According to r2SCAN, CsGdO3Zn (Cmcm) has an E_form of -2.4 eV/atom.